Computed values

| compound | system | functional | remark | b(¹⁸³W) (hyperfine tensor with A∥ = a + 2b) [MHz] |
|---|---|---|---|---|
| monoclinic hafnium oxide | W_Hf defect, charge -1, spin 3/2, about C1 symmetry, nucleus: W with 7 O at 2.03 to 2.72 Å, part of the defect and with the most spin | r²SCAN on HSE06 geometries | transition-metal guests' couplings missed their lab check; the orbital term is left out, and may be large; the isotropic part lacks core polarization; in a test radical the isotropic part was over 25% off the all-electron value | 1.36 |
| silicon (Si) | W_Si defect, charge 0, spin 1, about Td symmetry, nucleus: W with 4 Si at 2.44 to 2.45 Å, part of the defect and with the most spin | r²SCAN on HSE06 geometries | transition-metal guests' couplings missed their lab check; the orbital term is left out, and may be large; the isotropic part lacks core polarization; in a test radical the isotropic part was over 25% off the all-electron value | 0.00 |